Computed values

RbAu$_2$PSe$_4$ (space group I222), (001) biaxial strain, ε = +1.5%
functional: r²SCAN
electron band mass: 0.84 m_0

CdZn$_7$S$_7$Se (space group P3m1)
functional: mTASK
electron band mass: 0.28 m_0

krypton (Kr) (space group P6$_3$/mmc)
functional: r2SCAN+rVV10
electron band mass: 0.45 m_0
lab value: Kr (solid, Fm-3m): electron mass 0.5 m_e (from Wannier series of methyl iodide impurity, impurity absorption spectra)

YAlO3 (space group Pnma), +1% biaxial strain in the (100) plane
functional: r²SCAN
electron band mass: 1.79 m_0

BaCF (space group C2/m), shear strain of +3% between the [100] and [010] directions
functional: r²SCAN
electron band mass: 0.88 m_0

platinum(IV) fluoride (PtF$_4$) (space group I4$_1$md), under uniaxial strain of +1.5% in the [110] direction
functional: r²SCAN
remark: doubtful: the cells may differ in a second way, such as a distortion that only some of them made, so their differences needn't come from the stated change
electron band mass: 4.94 m_0

C4F4S3 (space group P-1)
functional: HSE06+D3(BJ)
remark: doubtful: the cell isn't fully relaxed
electron band mass: 3.03 m_0

C$_4$H$_{10}$N$_4$O$_2$ (space group P-1), under 4 GPa pressure
functional: r2SCAN+D3(BJ)
remark: doubtful: the cell isn't fully relaxed
electron band mass: 2.07 m_0

Co8P8Te5Se3 (space group P1), -3% biaxial strain in the (001) plane, other dimensions held
functional: r²SCAN
remark: doubtful: the cell isn't fully relaxed
electron band mass: 1.34 m_0

CdCN2 (space group R-3m), -0.8% biaxial strain in the (0001) plane
functional: r²SCAN
remark: doubtful
electron band mass: 0.69 m_0

C4H6N4O3S2 (space group P-1), -1.5% biaxial strain in the (100) plane, other dimensions held
functional: rVV10
electron band mass: 2.71 m_0

Ti$_2$RuNiBi$_2$ (space group I-42d)
functional: r²SCAN
electron band mass: 0.93 m_0

Al$_3$GaNPAs$_2$ (space group Cm)
functional: r²SCAN
electron band mass: 0.21 m_0

Fr$_3$RbAu$_4$ (space group Pmmm)
functional: TASK
electron band mass: 0.30 m_0

CdAg$_2$C$_2$O$_6$ (space group P-3)
functional: rev-vdW-DF2
electron band mass: 0.53 m_0

SeOH$_2$ (space group Pca2$_1$), under 3 GPa pressure
functional: rev-vdW-DF2
electron band mass: 0.35 m_0

Mg$_6$Te$_5$Se (space group C2/m), under uniaxial strain of -1.2% in the [010] direction
functional: LAK
remark: doubtful
electron band mass: 0.24 m_0

HgMg4Se2Te3 (space group R3m), -1.6% uniaxial strain along [11-20]
functional: r²SCAN
electron band mass: 0.15 m_0

CClN (space group Pmmn), under 1.5 GPa pressure
functional: rVV10
electron band mass: 0.81 m_0

BT2 (BaTi$_2$O$_5$) (space group C2/m), under 8 GPa pressure
functional: r²SCAN
electron band mass: 0.90 m_0

CsB$_3$S$_5$ (space group P1), under uniaxial strain of -1.5% in the [100] direction
functional: r²SCAN
electron band mass: 1.08 m_0

Rb$_3$NbSeTe$_3$ (space group R3m)
functional: rSCAN
electron band mass: 1.02 m_0

C5FeO5 (space group C2/c), at 1 GPa
functional: LDA
electron band mass: 4.48 m_0

beta-nickelous oxalate
functional: PBEsol
electron band mass: 1.77 m_0